First-principles data

EAM (force field) gives the Pd-Al compound Pd$_7$Al (Fm$\bar{3}$m) an average volume per atom of 14.9 Å^3/atom. SevenNet-0 (machine-learned potential) predicts that CaAlGa$_3$O$_7$ (calcium aluminum gallium oxide) (P1) has an average volume per atom of 13.7 Å^3/atom. DFT-r2SCAN gives TiP-type hafnium phosphide an average volume per atom of 18.0 Å^3/atom. rVV10 gives Sn$_3$TiS$_7$Te (P3m1) an average volume per atom of 23.8 Å^3/atom.